DFT-r2SCAN gives UTi2TeO10 in C2/c, #15 a static dielectric constant of 28.8. DFT-r2SCAN gives Li2ZnTiO4 in I-4 a static dielectric constant of 7.5. DFT-r2SCAN predicts that dilithium hexafluorozirconate (Li2ZrF6) in C2/c, #15 has a static dielectric constant of 8.8. DFT-r2SCAN gives Cs2Li2ZrPo4 in C2/m, #12 a static dielectric constant of 74.5.